Relaxed structures from a DFT study of interstitial Ag at the Zn core of the 30° Shockley partial in ZnS (F-43m)

They can include metastable forms and reference structures, such as a clean host or a free molecule. Learned potentials proposed many of the starting structures, and made any amorphous part.

The defect in the dipole's cell (AgS288Zn288, charge +1), relaxed in r2SCAN:
577
Lattice="20.4859 -18.6917 0.9476 19.2474 18.6917 -1.1336 0 0 15.2456" pbc="T T T"
Zn 12.666 9.655 -0.457
Zn 25.904 9.772 -0.526
S 12.691 12.028 -0.46
S 25.899 12.078 -0.488
S 21.557 5.832 -0.362
Zn 17.111 6.568 -0.362
Zn 23.733 6.641 -0.421
S 17.105 8.914 -0.397
S 23.717 8.957 -0.441
Zn 19.307 9.701 -0.393
S 19.32 12.04 -0.375
Zn 14.924 12.726 -0.37
Zn 21.529 12.842 -0.403
Zn 21.61 3.507 -0.275
S 21.559 15.172 -0.339
Zn 17.241 15.937 -0.284
S 24.01 -0.405 -0.069
Zn 19.604 0.386 -0.088
Zn 26.126 0.446 -0.089
Zn 12.994 0.327 -0.022
S 21.998 -3.504 0.094
Zn 17.555 -2.725 0.092
Zn 24.183 -2.743 0.121
S 15.389 -3.513 0.167
S 28.747 -3.45 0.22
Zn 28.728 -5.845 0.314
S 13.264 -6.646 0.355
Zn 11.037 -2.726 0.387
Zn 8.858 -5.831 0.554
S 8.842 -3.538 0.638
Zn 30.97 -2.772 0.556
S 35.504 -3.602 0.721
Zn 4.527 -2.706 0.742
S 4.586 -0.374 0.849
S 31.167 -0.398 0.814
S 37.782 -0.415 0.759
Zn 2.432 0.413 0.915
Zn 35.644 0.412 0.869
Zn 9.143 0.307 0.969
S 35.749 2.726 0.989
Zn 4.84 3.516 1.095
Zn 31.461 3.621 1.126
S 9.327 2.676 1.223
S 31.446 5.907 1.185
Zn 29.237 0.639 1.322
Zn 7.123 6.586 1.256
S 29.252 2.879 1.354
S 11.562 5.759 1.417
Zn 27.016 6.704 1.364
S 27.012 9 1.371
Zn 24.818 12.872 1.429
Zn 11.575 3.366 1.467
S 18.246 5.817 1.55
S 24.854 5.861 1.483
Zn 13.766 6.532 1.496
Zn 20.433 6.604 1.542
S 13.778 8.898 1.454
S 20.418 8.935 1.511
Zn 15.992 9.652 1.511
Zn 22.612 9.737 1.47
S 16.024 12.002 1.533
S 22.616 12.061 1.494
Zn 18.233 12.802 1.538
S 16.12 2.706 1.609
S 22.735 2.718 1.641
Zn 18.302 3.481 1.635
Zn 24.878 3.55 1.564
S 18.287 15.145 1.612
Zn 20.502 15.96 1.581
S 20.728 -0.4 1.833
S 27.319 -0.386 1.833
Zn 16.312 0.373 1.82
Zn 22.883 0.396 1.821
S 14.168 -0.41 1.888
S 23.085 -15.943 2.026
S 18.684 -3.505 2.006
S 25.354 -3.491 2.04
Zn 20.862 -2.731 1.988
Zn 18.722 -15.16 2.062
S 18.764 -12.837 2.129
S 25.375 -12.828 2.119
Zn 20.976 -12.048 2.102
S 20.986 -9.714 2.121
Zn 23.192 -8.945 2.128
S 16.554 -6.613 2.148
S 23.184 -6.601 2.092
Zn 18.74 -5.831 2.09
Zn 25.385 -5.849 2.131
Zn 27.554 -2.755 2.09
Zn 14.259 -2.726 2.069
Zn 14.41 -12.027 2.215
S 14.391 -9.725 2.25
S 27.621 -9.738 2.195
Zn 16.584 -8.929 2.167
S 29.849 -6.616 2.232
Zn 29.835 -8.996 2.286
Zn 12.158 -5.861 2.269
S 12.124 -3.577 2.257
Zn 9.97 -8.923 2.394
S 9.954 -6.626 2.443
Zn 32.07 -5.9 2.391
S 32.111 -3.526 2.445
S 5.585 -3.505 2.633
Zn 34.341 -2.775 2.572
Zn 7.801 -2.69 2.564
S 34.473 -0.429 2.704
Zn 32.346 0.439 2.745
Zn 38.897 0.397 2.678
S 1.324 -0.393 2.813
S 7.837 -0.386 2.751
Zn 5.711 0.408 2.759
Zn 34.696 3.539 2.906
S 5.932 2.748 3.001
S 32.482 2.741 3.005
Zn 8.205 3.433 3.114
Zn 30.346 6.692 3.107
S 8.221 5.808 3.169
Zn 28.111 3.65 3.275
S 28.142 5.931 3.254
Zn 10.447 6.535 3.306
S 10.455 8.915 3.255
Zn 25.903 9.773 3.288
S 12.694 12.03 3.348
S 25.898 12.078 3.325
S 12.765 2.668 3.414
S 14.912 5.799 3.413
Zn 23.732 6.641 3.392
S 17.11 8.906 3.416
S 23.716 8.958 3.372
Zn 12.668 9.662 3.351
Zn 19.309 9.698 3.419
S 19.326 12.035 3.437
Zn 14.914 12.778 3.424
Zn 21.532 12.84 3.408
S 26.007 2.747 3.471
Zn 14.953 3.447 3.493
Zn 21.609 3.508 3.538
S 21.556 5.833 3.451
Zn 17.112 6.563 3.451
S 21.569 15.17 3.474
Zn 17.196 15.935 3.51
S 19.442 2.714 3.555
S 10.932 -0.536 3.695
S 17.444 -0.399 3.741
S 24.021 -0.404 3.739
Zn 19.603 0.386 3.725
Zn 26.143 0.444 3.711
Zn 12.993 0.327 3.79
Zn 22.006 -15.164 3.936
S 22.004 -3.502 3.903
Zn 17.555 -2.725 3.903
Zn 24.191 -2.742 3.927
S 19.783 -15.963 3.958
S 22.063 -12.828 4.004
Zn 24.283 -12.057 4.024
Zn 17.685 -12.044 4.042
S 24.302 -9.71 4.037
Zn 19.881 -8.938 4.027
S 19.861 -6.608 3.998
S 26.523 -6.596 4.047
Zn 22.054 -5.84 3.991
S 15.389 -3.514 3.979
S 28.748 -3.45 4.029
S 15.479 -12.842 4.108
S 17.682 -9.723 4.067
Zn 26.517 -8.962 4.092
Zn 15.438 -5.827 4.056
Zn 28.731 -5.841 4.12
Zn 13.286 -8.944 4.165
S 13.264 -6.646 4.167
Zn 11.037 -2.726 4.199
S 11.079 -9.705 4.285
Zn 30.979 -2.782 4.347
Zn 8.858 -5.831 4.366
S 35.456 -3.559 4.441
S 8.841 -3.537 4.45
Zn 4.533 -2.705 4.553
S 31.17 -0.402 4.616
S 37.773 -0.415 4.568
Zn 35.613 0.389 4.609
S 4.589 -0.374 4.66
Zn 2.436 0.413 4.725
Zn 9.143 0.307 4.78
S 35.747 2.712 4.794
Zn 4.841 3.516 4.906
Zn 31.464 3.613 4.927
S 9.327 2.676 5.035
S 31.446 5.901 4.995
Zn 29.243 0.633 5.127
Zn 7.123 6.586 5.067
S 29.254 2.874 5.164
S 11.562 5.759 5.228
Zn 27.018 6.697 5.17
S 27.013 8.995 5.181
Zn 24.818 12.873 5.241
Zn 11.575 3.367 5.278
S 24.854 5.859 5.294
Zn 13.766 6.533 5.307
S 13.779 8.898 5.263
S 20.418 8.935 5.325
Zn 15.99 9.657 5.313
Zn 22.611 9.738 5.283
S 16.022 12.008 5.319
S 22.616 12.061 5.308
Zn 18.233 12.803 5.342
S 16.12 2.706 5.421
Zn 18.301 3.481 5.448
Zn 24.881 3.548 5.371
S 18.246 5.817 5.364
Zn 20.433 6.604 5.355
S 18.283 15.146 5.398
Zn 20.5 15.959 5.383
S 22.736 2.718 5.451
S 20.73 -0.4 5.643
S 27.321 -0.387 5.643
Zn 16.312 0.373 5.631
Zn 22.887 0.396 5.626
S 14.168 -0.41 5.699
S 23.087 -15.943 5.837
S 18.684 -3.505 5.816
Zn 20.862 -2.731 5.795
Zn 18.714 -15.167 5.869
S 18.763 -12.841 5.939
S 25.375 -12.828 5.93
Zn 20.974 -12.05 5.912
S 20.985 -9.716 5.932
Zn 23.191 -8.946 5.938
S 23.183 -6.602 5.903
Zn 18.74 -5.831 5.901
Zn 25.384 -5.849 5.939
S 25.354 -3.492 5.85
Zn 27.554 -2.755 5.891
Zn 14.259 -2.726 5.881
Zn 14.408 -12.027 6.023
S 27.621 -9.738 6.006
Zn 16.584 -8.93 5.977
S 16.554 -6.614 5.958
S 29.848 -6.615 6.042
S 14.39 -9.726 6.06
Zn 29.835 -8.996 6.094
Zn 12.158 -5.861 6.08
S 12.124 -3.578 6.068
Zn 9.969 -8.923 6.205
Zn 32.07 -5.9 6.193
S 9.954 -6.626 6.254
S 32.111 -3.527 6.253
Zn 34.345 -2.779 6.319
S 5.586 -3.504 6.448
Zn 7.802 -2.69 6.377
S 34.473 -0.431 6.493
Zn 32.346 0.438 6.532
Zn 38.901 0.397 6.472
S 1.327 -0.394 6.621
S 7.837 -0.386 6.564
Zn 5.711 0.408 6.571
Zn 34.695 3.54 6.701
S 5.932 2.747 6.813
S 32.482 2.739 6.815
Zn 8.205 3.432 6.925
Zn 30.345 6.691 6.914
S 8.22 5.806 6.98
Zn 28.112 3.647 7.081
S 28.142 5.928 7.064
Zn 10.447 6.533 7.116
S 10.454 8.912 7.066
Zn 25.903 9.772 7.097
S 25.899 12.077 7.136
S 12.766 2.668 7.225
S 14.912 5.801 7.224
Zn 23.732 6.641 7.202
S 17.105 8.915 7.225
S 23.716 8.957 7.183
Zn 12.667 9.656 7.16
Zn 19.307 9.701 7.23
S 12.692 12.026 7.155
S 19.321 12.04 7.248
Zn 14.92 12.742 7.219
Zn 21.528 12.842 7.22
S 26.007 2.746 7.282
Zn 14.953 3.448 7.305
Zn 21.61 3.507 7.347
S 21.557 5.833 7.263
Zn 17.11 6.569 7.262
S 21.559 15.172 7.285
Zn 17.231 15.934 7.306
S 19.442 2.713 7.367
S 10.933 -0.536 7.507
S 24.019 -0.404 7.548
Zn 19.604 0.386 7.534
Zn 26.14 0.444 7.514
S 17.444 -0.4 7.552
Zn 12.994 0.328 7.602
Zn 22.007 -15.164 7.745
S 21.999 -3.504 7.713
Zn 17.555 -2.725 7.714
Zn 24.184 -2.743 7.732
S 19.784 -15.964 7.766
S 22.062 -12.828 7.814
Zn 24.282 -12.059 7.834
Zn 17.684 -12.044 7.85
S 24.301 -9.711 7.848
Zn 19.88 -8.939 7.837
S 19.859 -6.609 7.809
Zn 22.052 -5.841 7.8
S 15.389 -3.514 7.79
S 28.745 -3.451 7.838
S 15.478 -12.842 7.917
S 17.681 -9.723 7.877
Zn 26.516 -8.964 7.902
S 26.521 -6.598 7.858
Zn 15.438 -5.827 7.867
Zn 28.728 -5.845 7.926
Zn 13.286 -8.945 7.975
S 13.264 -6.647 7.978
Zn 11.037 -2.726 8.01
S 11.079 -9.705 8.095
Zn 30.974 -2.782 8.141
Zn 8.858 -5.831 8.177
S 35.491 -3.585 8.182
S 8.842 -3.538 8.262
Zn 35.659 0.42 8.327
Zn 4.527 -2.705 8.365
S 31.165 -0.401 8.414
S 37.79 -0.418 8.374
S 4.586 -0.374 8.472
Zn 2.432 0.412 8.536
Zn 9.142 0.307 8.592
S 35.751 2.722 8.597
Zn 4.84 3.514 8.717
Zn 31.46 3.621 8.729
S 9.327 2.675 8.846
S 31.445 5.906 8.805
Zn 29.236 0.634 8.939
Zn 7.122 6.582 8.878
S 29.253 2.875 8.977
S 11.562 5.759 9.04
Zn 27.017 6.7 8.978
S 27.013 8.997 8.991
Zn 11.575 3.366 9.089
S 24.854 5.859 9.105
Zn 13.766 6.532 9.118
S 13.778 8.898 9.074
S 20.416 8.937 9.135
Zn 15.989 9.66 9.127
Zn 22.611 9.738 9.094
S 16.015 12.018 9.136
S 22.614 12.062 9.119
Zn 24.817 12.872 9.052
S 16.12 2.707 9.232
Zn 24.879 3.548 9.18
S 18.245 5.819 9.174
Zn 20.433 6.605 9.165
Zn 18.231 12.804 9.156
S 18.27 15.149 9.219
Zn 20.493 15.96 9.199
S 22.735 2.717 9.262
Zn 18.301 3.483 9.259
Zn 16.312 0.374 9.443
Zn 22.883 0.395 9.434
S 14.168 -0.41 9.511
S 20.728 -0.401 9.453
S 27.315 -0.386 9.453
S 23.084 -15.944 9.648
S 18.684 -3.506 9.627
Zn 20.862 -2.732 9.607
Zn 18.723 -15.161 9.676
S 18.763 -12.838 9.749
S 25.373 -12.83 9.741
Zn 20.975 -12.049 9.723
S 20.983 -9.716 9.743
Zn 23.189 -8.948 9.749
S 23.179 -6.604 9.714
Zn 25.379 -5.854 9.749
Zn 18.74 -5.831 9.712
S 25.338 -3.497 9.659
Zn 27.528 -2.751 9.678
Zn 14.26 -2.726 9.692
Zn 14.41 -12.028 9.832
S 27.618 -9.742 9.817
Zn 16.584 -8.929 9.788
S 16.554 -6.614 9.77
S 14.39 -9.726 9.872
Zn 29.833 -9.005 9.905
S 29.842 -6.622 9.853
Zn 12.158 -5.861 9.892
S 12.125 -3.577 9.88
Zn 9.97 -8.923 10.015
Zn 32.067 -5.93 10.002
Zn 34.429 -2.861 10.033
S 9.955 -6.627 10.066
S 32.105 -3.54 10.056
Zn 7.8 -2.691 10.188
S 5.583 -3.505 10.258
S 34.506 -0.388 10.265
Zn 38.896 0.404 10.291
Zn 32.328 0.487 10.286
S 1.32 -0.393 10.434
S 7.836 -0.386 10.375
Zn 5.71 0.407 10.383
Zn 34.703 3.54 10.513
S 5.931 2.747 10.624
S 32.484 2.759 10.625
Zn 8.204 3.431 10.737
Zn 30.346 6.693 10.726
S 8.219 5.805 10.792
Zn 28.104 3.658 10.886
S 28.14 5.937 10.873
Zn 10.445 6.53 10.929
S 10.452 8.911 10.878
Zn 25.903 9.772 10.908
S 25.898 12.077 10.946
S 12.766 2.668 11.037
S 14.911 5.802 11.036
Zn 23.733 6.641 11.013
S 17.105 8.916 11.036
S 23.716 8.958 10.994
Zn 12.666 9.645 10.974
Zn 19.307 9.702 11.041
S 12.689 12.02 10.968
Zn 14.912 12.74 11.043
Zn 21.528 12.842 11.031
S 26.005 2.746 11.093
Zn 14.953 3.449 11.116
S 21.557 5.833 11.073
Zn 17.11 6.57 11.073
S 19.319 12.041 11.059
S 21.557 15.173 11.096
Zn 17.22 15.94 11.132
S 19.442 2.714 11.178
Zn 21.61 3.507 11.159
S 10.932 -0.536 11.318
Zn 19.604 0.386 11.346
Zn 26.125 0.443 11.321
S 17.445 -0.399 11.363
S 24.01 -0.407 11.358
Zn 12.994 0.328 11.413
S 21.999 -3.505 11.526
Zn 17.556 -2.725 11.526
Zn 24.183 -2.744 11.549
S 19.78 -15.96 11.579
Zn 22.006 -15.165 11.558
S 22.06 -12.829 11.626
Zn 24.28 -12.062 11.646
Zn 19.88 -8.939 11.649
S 19.858 -6.609 11.62
Zn 22.051 -5.842 11.613
S 15.389 -3.514 11.601
S 28.673 -3.483 11.649
S 15.48 -12.842 11.727
Zn 17.686 -12.042 11.661
S 17.681 -9.722 11.689
S 24.295 -9.716 11.659
Zn 26.51 -8.975 11.714
S 26.506 -6.611 11.67
Zn 28.713 -5.884 11.743
Zn 15.438 -5.827 11.678
Zn 13.287 -8.944 11.787
S 13.264 -6.647 11.79
Zn 11.036 -2.726 11.821
S 11.079 -9.704 11.907
Zn 8.858 -5.831 11.988
Zn 30.847 -2.858 11.954
S 35.464 -3.572 12.061
S 8.841 -3.538 12.073
Ag 33.294 -1.703 12.136
Zn 4.526 -2.706 12.176
S 37.781 -0.413 12.191
S 31.074 -0.346 12.216
Zn 35.654 0.434 12.245
S 4.584 -0.374 12.283
Zn 2.43 0.412 12.349
Zn 9.142 0.307 12.404
S 35.747 2.736 12.419
Zn 4.839 3.515 12.529
Zn 31.462 3.623 12.55
S 31.447 5.908 12.617
S 9.327 2.676 12.658
Zn 7.121 6.582 12.69
Zn 29.152 0.692 12.789
S 29.243 2.915 12.795
Zn 27.017 6.701 12.792
S 27.013 8.998 12.803
Zn 11.575 3.366 12.901
S 11.562 5.759 12.851
S 24.855 5.859 12.916
Zn 13.766 6.532 12.931
S 13.778 8.899 12.889
S 20.417 8.937 12.946
Zn 15.989 9.659 12.94
Zn 22.611 9.738 12.905
S 22.614 12.062 12.929
Zn 24.817 12.872 12.863
S 16.121 2.707 13.043
Zn 24.88 3.548 12.994
S 18.245 5.819 12.985
Zn 20.433 6.605 12.976
S 16.014 12.017 12.953
Zn 18.232 12.804 12.97
S 18.27 15.149 13.034
Zn 20.494 15.959 13.011
S 22.736 2.717 13.073
Zn 18.302 3.482 13.07
S 14.168 -0.41 13.322
S 20.728 -0.401 13.266
S 27.28 -0.397 13.272
Zn 16.312 0.373 13.254
Zn 22.884 0.395 13.251
S 18.684 -3.505 13.439
Zn 20.861 -2.731 13.421
S 23.084 -15.944 13.46
Zn 18.724 -15.157 13.493
Zn 20.976 -12.048 13.535
S 23.178 -6.604 13.526
Zn 18.74 -5.831 13.524
S 25.338 -3.498 13.478
Zn 27.532 -2.762 13.545
Zn 14.26 -2.726 13.503
S 18.763 -12.835 13.562
S 25.373 -12.83 13.553
Zn 14.412 -12.028 13.645
S 20.983 -9.715 13.555
S 27.618 -9.742 13.629
Zn 16.584 -8.929 13.6
Zn 23.189 -8.948 13.562
S 16.554 -6.614 13.581
Zn 25.378 -5.855 13.567
S 14.391 -9.726 13.683
Zn 29.832 -9.006 13.721
S 29.842 -6.622 13.668
Zn 12.159 -5.861 13.703
S 12.125 -3.577 13.691
Zn 9.97 -8.923 13.827
Zn 32.068 -5.938 13.818
S 9.955 -6.626 13.877
S 32.1 -3.539 13.887
Zn 7.8 -2.691 13.998
S 5.583 -3.505 14.068
Zn 34.466 -2.893 14.12
Zn 38.896 0.403 14.109
S 1.32 -0.393 14.246
S 7.836 -0.386 14.186
S 34.493 -0.417 14.169
Zn 5.71 0.408 14.194
Zn 32.328 0.472 14.214
Zn 34.7 3.544 14.341
S 5.931 2.747 14.436
S 32.481 2.759 14.441
Zn 8.204 3.432 14.549
Zn 30.347 6.694 14.541
S 8.22 5.806 14.604
Zn 28.1 3.668 14.721
S 28.139 5.944 14.691
Zn 10.446 6.532 14.741
S 10.454 8.912 14.691
S 12.766 2.668 14.848
S 14.912 5.801 14.848
S 26.003 2.748 14.908
Zn 14.953 3.448 14.928
S 19.442 2.713 14.988
S 10.932 -0.536 15.129
S 17.445 -0.399 15.175
S 19.781 -15.959 15.392
Zn 22.007 -15.163 15.37
S 22.062 -12.827 15.438
S 19.859 -6.609 15.433
Zn 22.052 -5.841 15.426
S 15.479 -12.839 15.543
Zn 24.282 -12.058 15.458
Zn 17.686 -12.042 15.476
S 17.681 -9.721 15.501
S 24.301 -9.71 15.471
Zn 26.516 -8.964 15.527
Zn 19.881 -8.938 15.462
S 26.522 -6.598 15.481
Zn 15.438 -5.827 15.49
Zn 13.288 -8.944 15.598
S 11.08 -9.703 15.719
